{"formula": "clean W(110)", "case": "full inhibitor layer of HCOOH (bound by HCOOH → CHO2* + ½ H2), 7.4 molecules per nm² in a 1.48 nm² surface cell", "xc": "r2SCAN+rVV10", "remark": "the full layer is bonded otherwise than a lone molecule", "diameter of the widest opening once the most weakly held molecule is removed [Å]": 2.2, "fraction of the surface covered by the molecules' van der Waals spheres": 0.95, "diameter of the widest opening [Å]": 0.5, "mean height of the molecules' top atoms above the surface [Å]": 3.8}
{"formula": "bare Mo(110)", "case": "full inhibitor layer of chlorotrimethylsilane (bound by SiMe3Cl → SiC3H9* + Cl*), 1.54 nm² cell, 2.0 molecules per nm²", "xc": "r2SCAN+rVV10", "remark": "its electronic state is in doubt", "diameter of the widest opening once the most weakly held molecule is removed [Å]": 5.9, "fraction of the surface covered by the molecules' van der Waals spheres": 0.82, "diameter of the widest opening [Å]": 2.6, "mean height of the molecules' top atoms above the surface [Å]": 4.5}
{"formula": "bare Ru(0001)", "case": "full inhibitor layer of butylphosphonic acid (bound by BuPO3H2 → PC4H10O3* + ½ H2), 1.57 nm² cell, 5.7 molecules per nm²", "xc": "r2SCAN+rVV10", "diameter of the widest opening once the most weakly held molecule is removed [Å]": 2.2}
{"formula": "amorphous Al2O3 with 7.2×10¹⁴ OH/cm²", "case": "full inhibitor layer of tris(dimethylamino)(methyl)silane (bound by SiMe(NMe2)3 + H* → SiC5H15N2* + C2H7N), 1.8 molecules per nm² in a 1.11 nm² surface cell", "xc": "r2SCAN+rVV10", "remark": "one patch of a glass that a learned potential made; the full layer is bonded otherwise than a lone molecule; the slab has a lower form", "diameter of the widest opening once the most weakly held molecule is removed [Å]": 6.2, "fraction of the surface covered by the molecules' van der Waals spheres": 0.80, "diameter of the widest opening [Å]": 2.5, "mean height of the molecules' top atoms above the surface [Å]": 4.2}
{"formula": "amorphous Si3N4 with 4.3 NH2 and 4.3 NH per nm²", "case": "full inhibitor layer of HCOOH (bound by HCOOH + NH2* → CHO2* + NH3), 1.16 nm² cell, 4.3 molecules per nm²", "xc": "r2SCAN+rVV10", "remark": "one patch of a glass that a learned potential made; the slab has a lower form", "diameter of the widest opening once the most weakly held molecule is removed [Å]": 4.5, "fraction of the surface covered by the molecules' van der Waals spheres": 0.56, "diameter of the widest opening [Å]": 4.6, "mean height of the molecules' top atoms above the surface [Å]": 1.8}
{"formula": "amorphous SiO2 with 4.1×10¹⁴ OH/cm²", "case": "full inhibitor layer of butylamine (bound by BuNH2 + OH* → C4H10N* + H2O), 3.4 molecules per nm² in a 1.45 nm² surface cell", "xc": "r2SCAN+rVV10", "remark": "one patch of a glass that a learned potential made; the full layer is unfavourable at 200 °C and 100 Pa; the slab has a lower form; this layer may not form", "diameter of the widest opening once the most weakly held molecule is removed [Å]": 2.5, "fraction of the surface covered by the molecules' van der Waals spheres": 0.85, "diameter of the widest opening [Å]": 2.6, "mean height of the molecules' top atoms above the surface [Å]": 3.7}
{"formula": "clean Cu(111)", "case": "full inhibitor layer of hexamethyldisilazane (bound by SiMe3(NHSiMe3) → Si2C6H18N* + ½ H2), 2.7 molecules per nm² in a 1.48 nm² surface cell", "xc": "r2SCAN+rVV10", "remark": "the full layer is unfavourable at 200 °C and 100 Pa; this layer may not form", "diameter of the widest opening once the most weakly held molecule is removed [Å]": 4.8, "fraction of the surface covered by the molecules' van der Waals spheres": 0.99, "diameter of the widest opening [Å]": 0.6, "mean height of the molecules' top atoms above the surface [Å]": 8.0}
{"formula": "pristine (100) surface of TiN", "case": "full inhibitor layer of hexanethiol (bound by HexSH → C6H13S* + ½ H2), 5.6 molecules per nm² in a 1.78 nm² surface cell", "xc": "r2SCAN+rVV10", "diameter of the widest opening once the most weakly held molecule is removed [Å]": 1.3, "fraction of the surface covered by the molecules' van der Waals spheres": 1, "diameter of the widest opening [Å]": 0.0, "mean height of the molecules' top atoms above the surface [Å]": 9.9}